DFT-PBEsol predicts that a film, in (010) orientation, of Ca2PtP (thickness: approx. 9 Å, indexing: ordered cell, substitution: Sr for outermost Ca) has an E_vac − EF of 2.7 eV.